## V2O5 in #9
DD-RSH-CAM results
theoretical max. energy gap near E_F: 4.562 eV
theoretical gap between the highest occupied and lowest unoccupied levels: 4.562 eV
measured: V2O5 (Pmmn): band gap 2.3 eV